Calculated properties

According to r2SCAN+rVV10, Ta(110) with adsorbed N2O and no other surface species or termination layer (0.81 intact molecules per nm²) (remark: at best metastable, as a reacted form is lower in r2SCAN+rVV10) has an E_def(surface) of 0.44 eV, a distortion energy of the adsorbate, E_dist,ads of 3.87 eV, an interaction energy of the deformed adsorbate and surface of -8.31 eV, an Ec^nl contribution to E_ads of -0.26 eV, a ZPE change on adsorption of -0.03 eV and a harmonic wavenumber of the highest-frequency adsorbate mode of 1108 1/cm.

According to DFT (r2SCAN), an In atom (neighbours O at 2.12, 2.13, 2.16, 2.22, 2.24 and 2.35 Å; nearest metal Ga at 3.14 Å) in a-In–Ga–Zn–O with cation ratio In:Ga:Zn = 2:1:2 (sample 2, generated by quenching, no defect introduced) (remark: not checked against measurements; a learned potential made the glass) has an initial-state In 1s core-level shift (CLS) from the mean In binding energy in the defect-free film of 0.09 eV.

At the r2SCAN+rVV10 level, perovskite BaTiO3 with 7 Ca for Ba in 8 formula units (one quasi-random cell, stress-free, space group Pm) (remark: not checked against measurements) shows an effective coordination number (ECoN) of Ba of 11.8, a maximum displacement d_max of Ba from its ideal site of 0.08 angstrom, a mean distance between titanium and its coordinating neighbours of 1.937 angstrom, a length of the shortest bond to any titanium atom of 1.828 angstrom, an effective coordination number (ECoN) of Ti of 5.5 and a maximum displacement d_max of Ti from its ideal site of 0.20 angstrom.

At the DFT (r2SCAN) level, a single N2 molecule in an interstitial position in amorphous InGaZnO4 cooled from the melt at 270 K/ps (total charge 0, nitrogen present as molecular N2, not bound to any metal atom) (remark: a learned potential made the glass) shows a r(N–N) of 1.093 angstrom, a wavenumber of the highest harmonic normal mode of the defect in a frozen host of 2404 1/cm and a mean q_Bader of that N of -0.03 e.

According to RPBE//rev-vdW-DF2, *CH3N(CH3)CH2CHN(CH2)CH3 → *CH3N(CH3)CH2CN(CH2)CH3 + *H on the Al/Co-terminated CoAl(110) facet (remark: not checked against measurements) has a surface reaction energy ΔE, each adsorbate in its own cell of -0.34 eV.

According to HSE06 (partly with r2SCAN force constants) + T-matrix and Boltzmann transport, silicon-site tin (Sn(Si)) in β-N4Si3 (1e20 neutral defects per cm³ at 300 K, in the relaxation time approximation) (remark: the same calculation in r2SCAN missed its lab check; may not be converged in the phonon mesh; this method makes the pure crystal's conductivity far too high) has a frequency up to which the spectral thermal conductivity integrates to 50% of κ_lat of 2.9 THz and a MFP at the 50% point of the phonon thermal conductivity accumulation function of 110 nm.

According to DFT (r2SCAN), an O vacancy with added H near the interface of amorphous HfO2 on amorphous InGa3Zn2O8 (1.4 Å into the amorphous InGa3Zn2O8 from interface 1) (remark: one site in one model; includes a wider rearrangement of the stack; a lower structure may be missing; the passivant doesn't stay bonded at the defect; not checked against measurements) has a binding energy Eb referenced to an isolated H atom, positive for a bound state, with the defect charge unchanged at +2 of 1.39 eV.

At the DFT (r2SCAN) level, an unsupported nanowire of diameter 0.82 nm with its axis along [100], made of AlRu (No. 221) (modeled as a periodic Al6Ru6 cell of 12 atoms) (remark: magnetic here, unlike the bulk, perhaps spuriously; functionals differ widely on its moments) shows a largest local magnetic moment on any atom of 0.85 Bohr magnetons, an algebraically smallest magnetic moment on any atom (largest moment defined as positive) of -0.32 Bohr magnetons and a summed site magnetic moments Σm_i per 12-atom cell of 1.47 Bohr magnetons.

At the optB88-vdW//rev-vdW-DF2 level, the reaction Ti(CH3)2Cp2* → Ti(cyclo[CCHCHCHCH])(CH3)2(Cp)* + H* on Si-terminated C54-TiSi2(111) precovered with 17.6 Ti per nm² (1.82 nm² cell) (remark: the same calculation in rev-vdW-DF2 missed its lab check on clean surfaces' barriers; the program warned about an electronic state; it may split as it lands; the barrier may be too low, as DFT didn't follow the whole path) shows an Ea from the adsorbed reactant of 0.07 eV.

According to DFT (r2SCAN), platinum at a substitutional site (Pt(Si)) in c-Si (most favourable atomic arrangement for each defect charge) (remark: the spin is unsure) has a relaxation volume in charge state 0 of -1.7 Å³, a biaxial strain coefficient of the defect formation energy ((001) plane, tensile positive), lowest value over all orientations, charge state 0 of -63 meV/%, a (dE_f/dε_∥)_max over orientations, (001) biaxial strain, tension positive, q = 0 of 165 meV/%, a dE_f/dε for uniaxial stress ∥ [110] (ε > 0 in tension, q = 0, min. over orientations) of -38 meV/% and a strain derivative of the defect formation energy for uniaxial stress along [110] (tensile strain positive), charge state 0, maximum over defect orientations of 77 meV/%.

According to CCSD(T)//ωB97X-D3(BJ), dissociative electron capture by gaseous SiH3Cl to give SiH2Cl⁻ and atomic hydrogen (remark: not checked against measurements) has a thermochemical threshold Eth(0 K) of 2.06 eV.

According to rev-vdW-DF2//r2SCAN+rVV10, the etch step (*O)Si(CH3)3 + HBr(g) → (*O)SiBr(CH3)2 + CH4(g) (HBr replacing CH3) on (101) surface of α-cristobalite SiO2 bearing 2.4 trimethylsiloxy and 2.4 OH groups per nm² (A = 1.63 nm² per surface cell) (remark: not checked against measurements) has an initial-state adsorption energy E_ads (negative values indicate binding) of -0.28 eV, an overall reaction energy, separated reactants to separated products of -1.05 eV, an energy of reaction at the most favorable site found, from isolated reactants to desorbed products of -1.19 eV, a ΔE_rxn (separated reactants → adsorbed products, before desorption) of -1.22 eV and an E_des of the gaseous product of 0.17 eV.

According to DFT (r2SCAN), an O atom (bonded to 2 In and 1 Ga; 1.87 Å from the defect) at interstitial H (charge +1; as a hydroxyl; nearest metals In at 2.5 Å, In at 2.6 Å, Ga at 2.6 Å, In at 2.6 Å and In at 2.7 Å) in a-InGaO (In:Ga = 2:1) (remark: such values missed their lab check; a learned potential made the glass) has a ¹⁷O quadrupole coupling C_Q (eQV_zz/h) of -3.80 MHz and an electric field gradient asymmetry parameter of 0.78.

At the r2SCAN+rVV10 level, monoclinic (P21/c) HfO2 with In on 3.12% of the cation sites and Ta on 3.12% of the cation sites (stress-free, one quasi-random Hf30InTaO64 cell) shows a mean Z* of In of 3.66 e, a mean Z* of Hf of 5.14 e, a mean Z* of Ta of 6.16 e and a mean Z* of O of -2.56 e.

According to PBEsol + Boltzmann transport with a constant relaxation time, CaGa2 (No. 194) (after r2SCAN structural relaxation) (remark: the same calculation in r2SCAN missed its lab check on Hall coefficients for a constant mean free path; the mean Hall coefficient's sign depends on the scattering that is assumed) has an ordinary Hall coefficient R0 at 295 K in a weak field parallel to a (negative for electron-like carriers) of 25.3 ×10⁻¹⁰ m³/C, a low-field ordinary Hall coefficient RH at 295 K for B ∥ c of 5.54 ×10⁻¹⁰ m³/C and an orientationally averaged weak-field ordinary Hall coefficient at 295 K of 18.7 ×10⁻¹⁰ m³/C.

According to hybrid DFT (HSE06), a C dangling bond (backed by three Si) near the interface of Al2O3 on 4H-SiC(0001) (1.0 Å into the 4H-SiC from interface 2, the C face, (000-1), of 4H-SiC against Al2O3, total charge +1, reaction: among the atoms of C-H + H on an anion, a step that breaks C-H, O-Al and O-H and forms C-H, O-H and Al-O) (remark: one path at one site in one model; not checked against measurements) has a reaction energy of 0.51 eV.

At the DFT (r2SCAN) level, silicon-site manganese (Mn(Si)) in 4H-CSi (hexagonal Si site, spin moment 2 μB in charge state +1 and 3 μB in charge state 0) (remark: such values missed their lab check) shows a ΔE_rel at q = +1, initial geometry q = 0 of 0.34 eV, a S (q = +1, from the q = 0 geometry) of 4.7, an effective phonon energy ħΩ in charge state +1, along the +1/0 configuration coordinate of 64 meV, a ΔE_rel at q = 0, initial geometry q = +1 of 0.37 eV, a S (q = 0, from the q = +1 geometry) of 4.9 and an effective phonon energy ħΩ in charge state 0, along the +1/0 configuration coordinate of 66 meV.

At the HSE06 on r2SCAN geometries level, an In atom (bonded to 6 O; to 5 O without the defect; 2.89 Å from the defect) at interstitial H (charge +1; as a hydroxyl; nearest metals Ga at 2.5 Å, Ga at 2.6 Å, In at 2.9 Å, In at 3.3 Å and Zn at 3.5 Å) in amorphous In-Ga-Zn oxide (In:Ga:Zn = 1:3:2) (remark: such values missed their lab check, which had only other elements; a learned potential made the glass) shows a quadrupole coupling constant C_Q of ¹¹⁵In of -272 MHz.

At the DFT (PBEsol) level, aluminum-site zinc (Zn(Al)) in Al3Sc (No. 221) (remark: not checked against measurements) shows a relative formation energy of Zn (most stable site = 0) under extreme Al-rich conditions, at which a native defect forms at no energy cost of 0.00 eV, a relative formation energy of Zn (most stable site = 0) under extreme Sc-rich conditions, at which a native defect forms at no energy cost of 0.00 eV and an E_f − E_f,min for Zn sites at mid-range chemical potentials of 0.00 eV.

According to scalar-relativistic ωB97M-V, an isolated neutral Be–Si atom pair (lowest-energy electronic solution found, vs. two non-interacting atoms) (remark: not checked against measurements) has an interaction energy at a separation of 1.2 Å of 11.21 eV, an interaction energy at a separation of 1.3 Å of 7.652 eV, an interaction energy at a separation of 1.4 Å of 4.922 eV, an interaction energy at a separation of 1.5 Å of 2.662 eV, an interaction energy at a separation of 1.6 Å of 1.059 eV and an interaction energy at a separation of 1.8 Å of -0.672 eV.

At the HSE06//r2SCAN+rVV10 level, the originally adsorbate-free (111) facet of bixbyite Y2O3 after an uptake of 4.6 HCl per nm² (A = 1.94 nm² per surface cell) (remark: a rebuilt layer, which a real surface needn't reach) shows a ΔE_vac vs. the unmodified surface (referenced to the potential deep in the slab) of 0.76 eV.

According to DFT (r2SCAN), polar orthorhombic (Pca21) Hf0.5Zr0.5O2 with Sc on 6.25% of the cation sites and Ta on 6.25% of the cation sites (stress-free, one quasi-random Hf14Zr14Sc2Ta2O64 cell, uniform polarization reversal with oxygen crossing the cation planes, through Pbcm) (remark: the same calculation in r2SCAN+rVV10 missed its lab check; real films switch at far lower fields) has a forward-switching intrinsic Ec, from the steepest gradient of the energy–polarization path of 16.6 MV/cm and a homogeneous-switching coercive field from the path's steepest slope, backward of 16.5 MV/cm.

According to DFT (r2SCAN), zirconium-site titanium (Ti(Zr)) in Si2Zr (No. 63) (remark: not checked against measurements) has a relative formation energy of Ti (most stable site = 0) under extreme Zr-rich conditions, at which a native defect forms at no energy cost of 0.37 eV, a relative formation energy of Ti (most stable site = 0) under extreme Si-rich conditions, at which a native defect forms at no energy cost of 0.00 eV and an E_f − E_f,min for Ti sites at mid-range chemical potentials of 0.00 eV.

At the DFT (LDA) level, wurtzite GaN with 8.33% Li and 8.33% Ta on the cation sublattice (cell and ions relaxed to zero stress, single Ga40Li4Ta4N48 SQS cell) (remark: not checked against measurements) shows a kt² of 2.1 %.

At the hybrid DFT (HSE06) level, nitrogen diffusing interstitially in polar orthorhombic HfO2 (No. 29) (path: the lowest for long-range travel along one line, charge -3) (remark: depends on the cell's size; a rival form or path lies close; not checked against measurements) shows a volume of migration, defined as +∂Em/∂p of -2.8 Å³, a dE_m/dε for in-plane biaxial strain, (001) plane (ε > 0 in tension) of 149 meV/% and a strain coefficient of the migration energy under uniaxial tension along [100] of 76 meV/%.

According to one-shot HSE06 on r2SCAN+rVV10 orbitals and geometries, a free-standing (-111) slab of monoclinic (P21/c) HfO2 with 6 cation layers (unpassivated, 44 Å² surface cell containing 2 Al_Hf and 1 oxygen vacancy, dopants mid-slab) (remark: not checked against measurements) has a solution energy relative to corundum and monoclinic HfO2 of 1.458 eV per Al.

At the r2SCAN ΔSCF level, a Zn atom (neighbours O at 1.96, 1.99, 2.01 and 2.38 Å; H at 1.66 Å; nearest metal Ga at 2.94 Å; 1.66 Å from the defect) at an O vacancy holding one H (charge -1; as H on metal; the missing O was bonded to 2 In and 2 Zn; nearest metals Zn at 2.0 Å, In at 2.3 Å, In at 2.4 Å, Ga at 2.5 Å and Zn at 2.6 Å) in amorphous In-Ga-Zn oxide (In:Ga:Zn = 3:1:1) (remark: not checked against measurements; a learned potential made the glass; it may ionize in a larger cell; metals trap two of the electrons, and in HSE06 such forms are almost never as stable as charge +1; without the cell's charged background, about 0.2 eV higher per unit of positive charge) shows a Zn 2p chemical shift in binding energy, referenced to the average of all Zn sites in the defect-free film of -0.04 eV.

According to r2SCAN+rVV10, sulfur-site silicon (Si(S)) in wurtzite CdS (No. 186) (remark: the spin is unsure) has a number of unpaired electrons per defect of charge +4 of 0.0, a number of unpaired electrons per defect of charge +2 of 0.0, a number of unpaired electrons per defect of charge +1 of 1, a number of unpaired electrons per defect of charge -1 of 1, an on-site magnetic moment of Si in the +1 charge state, integrated over the PAW sphere of 0.18 Bohr magnetons and an on-site magnetic moment of Si in the -1 charge state, integrated over the PAW sphere of 0.19 Bohr magnetons.

At the r2SCAN+rVV10 level, ZrO2 (polar orthorhombic Pca2₁) doped with Ca on 3.12% of the cation sublattice and charge-balanced by vacancies on 1.56% of O sites ((111)-oriented film at +3% biaxial strain, single Zr31CaO63 special quasirandom structure, lowest unconstrained polarization-switching path found for 32 formula units) shows a volume per cation site at the transition state of 34.95 Å³ and a theoretical energy gap (at the transition state) of 4.12 eV.

At the DFT (r2SCAN) level, polar orthorhombic (Pca21) Hf0.5Zr0.5O2 ((001) film at +2% biaxial strain, one quasi-random Hf16Zr16O64 cell) (remark: not checked against measurements) shows an a lattice parameter of 5.372 angstrom, a lattice constant b of 5.152 angstrom and a unit-cell edge c of 5.024 angstrom.

According to dielectric-dependent range-separated hybrid r2SCAN, Co adatom on free-standing phosphorene (remark: the same atoms are lower as another defect; such values missed their lab check) has a (+/0) thermodynamic transition level above the valence band edge of 1.05 eV, a (+/0) thermodynamic transition level below the conduction band edge of 1.10 eV, a (+1/0) transition level referenced to vacuum of -4.71 eV, a (0/−) thermodynamic transition level above the valence band edge of 1.85 eV, a (0/−) thermodynamic transition level below the conduction band edge of 0.30 eV and a (0/-1) transition level referenced to vacuum of -3.91 eV.

At the scalar-relativistic r2SCAN level, an isolated neutral Ar–Os atom pair (lowest electronic state located, positive if the negative end points away from Os) shows a dipole moment at a separation of 1.3 Å of 0.48 D, a dipole moment at a separation of 1.4 Å of 0.18 D, a dipole moment at a separation of 1.5 Å of -0.16 D, a dipole moment at a separation of 1.6 Å of -0.25 D, a dipole moment at a separation of 1.8 Å of -1.00 D and a dipole moment at a separation of 2 Å of -3.44 D.